DFT results

Within HISS, near-interfacial V_O in model 2 of an amorphous SiO2/InGaZnO4 bilayer, both layers amorphous (5.7 Å into the a-SiO2 from interface 1) (remark: one site in one model; the same calculation in HSE06 missed its lab check) is found to have a +2/0 CTL referenced to the VBM of amorphous InGaZnO4 of 2.10 eV.
oxygen-vacancy–sulfur complex near the interface of an amorphous Al2O3 film on amorphous InGaZnO4 (5.1 Å into the a-Al2O3 from interface 1) was studied in HSE06 (remark: one site in one model; includes a wider rearrangement of the stack; this method missed its lab check), where its +4/+2 CTL referenced to the VBM of amorphous InGaZnO4 equals 1.58 eV.